Compound & System & Functional & Remark & Bond cleavage energy at 0 K [eV] \\
\hline
gas-phase dissociation BMe2Et → BMeEt + CH3 & - & B2GP-PLYP-D3(BJ)//ωB97X-D3(BJ) & not checked against measurements & 4.30 \\
the gas-phase dissociation 1,3-C4F6 → C2F3 + C2F3 & parent molecule: hexafluoro-1,3-butadiene & CCSD(T)//ωB97X-D3(BJ) & not checked against measurements & 5.44 \\
gas-phase dissociation Sn(vinyl)2 → Sn(vinyl) + C2H3 & - & r2SCAN-D4//ωB97X-D3(BJ) & not checked against measurements & 2.59 \\
separation of gas-phase Ti(NH₂) into neutral Ti and NH₂ fragments & - & PBE0-D3(BJ)//ωB97X-D3(BJ) & not checked against measurements; a ground state's spin is unsure & 3.63 \\
reaction SnF₂(NH₂)(g) → SnF(NH₂)(g) + F(g) & - & PBE0-D3(BJ)//ωB97X-D3(BJ) & not checked against measurements & 2.93 \\
reaction RhH(OAc)₂(g) → Rh(OAc)₂(g) + H(g) & - & PBE0-D3(BJ)//ωB97X-D3(BJ) & not checked against measurements & 2.46 \\
the gas-phase dissociation HfHCl2 → HfCl2 + H & - & B2GP-PLYP-D3(BJ)//ωB97X-D3(BJ) & not checked against measurements; spin-contaminated & 2.97 \\
the gas-phase dissociation Rh(CO)(PF3) → Rh(CO) + PF3 & - & PBE0-D3(BJ)//ωB97X-D3(BJ) & not checked against measurements & 1.62 \\
reaction WOS(g) → WO(g) + S(g) & - & CCSD(T)//ωB97X-D3(BJ) & not checked against measurements; some of this molecule's thresholds have a large triples correction; a ground state's spin is unsure & 4.69 \\
reaction ScF₃(g) → ScF₂(g) + F(g) & - & ωB97M-V//ωB97X-D3(BJ) & not checked against measurements & 6.78 \\
gas-phase dissociation RhCp(CO)(CNMe) → RhCp(CO) + CNMe & CNMe: methyl isocyanide & r2SCAN-D4//ωB97X-D3(BJ) & not checked against measurements; a ground state's spin is unsure & 2.60 \\
separation of gas-phase Se(SH) into neutral Se and SH fragments & - & PBE0-D3(BJ)//ωB97X-D3(BJ) & not checked against measurements & 2.83 \\
the gas-phase dissociation SiO → Si + O & - & B2GP-PLYP-D3(BJ)//ωB97X-D3(BJ) & not checked against measurements & 8.11 \\
reaction SiHF₂Br(g) → SiHF₂(g) + Br(g) & - & CCSD(T)//ωB97X-D3(BJ) & not checked against measurements & 4.22 \\
the gas-phase dissociation OsO3F → OsO3 + F & - & r2SCAN-D4//ωB97X-D3(BJ) & not checked against measurements & 3.10 \\
the gas-phase dissociation H3PO3 → PO(OH)2 + H & parent molecule: phosphonic acid & CCSD(T)//ωB97X-D3(BJ) & not checked against measurements & 3.98 \\
gas-phase dissociation WO2(NMe2) → WO(NMe2) + O & - & ωB97M-V//ωB97X-D3(BJ) & not checked against measurements & 7.45 \\
gas-phase dissociation Rh(hfac)(C2H4) → Rh(C2H4) + hfac & hfac: hexafluoroacetylacetonato & r2SCAN-D4//ωB97X-D3(BJ) & not checked against measurements & 3.97 \\
reaction TiH₂F₂(g) → TiHF₂(g) + H(g) & - & r2SCAN-D4//ωB97X-D3(BJ) & not checked against measurements & 2.53 \\
reaction TiF₄(NH₃)(g) → TiF₃(NH₃)(g) + F(g) & - & PBE0-D3(BJ)//ωB97X-D3(BJ) & not checked against measurements & 5.34 \\
dissociation of gaseous Pt(O₂CH)₂ into Pt(O₂CH) and O₂CH & - & r2SCAN-D4//ωB97X-D3(BJ) & not checked against measurements & 4.67 \\
reaction MnI(CO)(g) → Mn(CO)(g) + I(g) & - & PBE0-D3(BJ)//ωB97X-D3(BJ) & not checked against measurements; a ligand is only loosely held, with no true bond & 3.26 \\
gas-phase dissociation TiCp(NMe2)3 → TiCp(NMe2)2 + NMe2 & - & ωB97M-V//ωB97X-D3(BJ) & not checked against measurements & 2.60 \\
reaction SbClBr₂(g) → SbClBr(g) + Br(g) & - & ωB97M-V//ωB97X-D3(BJ) & not checked against measurements & 2.66 \\